crystal	symmetry	method	remark	result
cubic Cu(111) on a rhombohedral BiI3(0001) substrate	-	r²SCAN+rVV10	this method failed a lab check: work of separation	work of interfacial separation 0.545 J/m²
orthorhombic KAs(010) on a trigonal HfSe2(0001) substrate	-	r²SCAN+rVV10	-	work of interfacial separation 0.385 J/m²; shortest film–substrate distance 3.20 Å; interfacial dipole shift -2.78 eV
cubic Bi12GeO20(110) on a HfO2(110) (Pca21) substrate	-	r²SCAN+rVV10	-	work of interfacial separation 1.72 J/m²; shortest film–substrate distance 2.09 Å; interfacial dipole shift -0.531 eV
cubic HoAs(100) on a cubic TiN(100) substrate, fit 2	-	r²SCAN+rVV10	-	work of interfacial separation 1.11 J/m²; shortest film–substrate distance 2.60 Å; work function of the film minus that of the substrate 1.31 eV
monolayer CF stacked on monolayer PtTe2	-	r²SCAN+rVV10	-	interlayer binding energy 13.3 meV/Å^2; interlayer distance 3.29 Å
AlGeTe3	P-31m	r²SCAN+rVV10	-	cell volume per atom 29.9 Å^3/atom
rhombohedral RbNdSe2(10-11) on a cubic Si(111) substrate, fit 3	-	r²SCAN+rVV10	-	shortest film–substrate distance 2.36 Å
hexagonal TaB2(10-11)/orthorhombic As2SO6(001) contact	-	r²SCAN+rVV10 with HSE06 band edges	this method failed a lab check: a barrier's change between two metals on one substrate	n-SBH 1.66 eV; p-SBH 4.06 eV
β-Ga2O3/β-AlIn0.5Ga0.5O3 on β-In0.25Ga1.75O3(001)	-	a dielectric-dependent hybrid + SOC	this method failed a lab check: barrier for holes	VBM of the first layer relative to the second layer 0.0679 eV
single-layer α-In2Se3 (octahedral In down) on a W(111) electrode	-	r²SCAN+rVV10	the sheet didn't stay whole	unrelaxed interfacial cleavage energy 4.14 J/m²; interlayer distance 1.68 Å; work function Φ of the contact 4.26 eV; vacuum-level shift ΔE_vac upon sheet adsorption -0.172 eV
interface of In0.25Al0.375Ga0.375As with In0.4375Ga0.5625As0.5625P0.4375, pseudomorphic on InP(110)	-	HSE06 + SOC	-	CBM of the second layer relative to the first layer -0.242 eV; VBM of the first layer relative to the second layer -0.0190 eV; calculated band gap of the first layer 1.11 eV; calculated band gap of the second layer 0.844 eV
cubic LiBr(100) on an orthorhombic CaTiO3(010) substrate	-	r²SCAN+rVV10	-	work of interfacial separation 1.04 J/m²; shortest film–substrate distance 1.96 Å; interfacial dipole shift 2.80 eV
Pnma IrSi(101) on R-3c TeO3(0001)	-	r²SCAN+rVV10 with HSE06 band edges	this method failed a lab check: a barrier's change between two metals on one substrate	p-SBH 3.49 eV
cubic Au(110)/orthorhombic Te2SO7(010) contact, fit 2	-	r²SCAN+rVV10 with HSE06 band edges	this method failed a lab check: a barrier's change between two metals on one substrate	n-SBH 0.426 eV; p-SBH 4.40 eV
cubic MgCu2(100) on a tetragonal ZrO2(100) substrate, fit 3	-	r²SCAN+rVV10	-	shortest film–substrate distance 1.94 Å; interfacial dipole shift 1.00 eV
trigonal Ta2N(11-2-1) on a tetragonal TaO2(110) substrate	-	r²SCAN+rVV10	-	work of interfacial separation 2.50 J/m²; shortest film–substrate distance 1.97 Å; work function of the film minus that of the substrate -0.00567 eV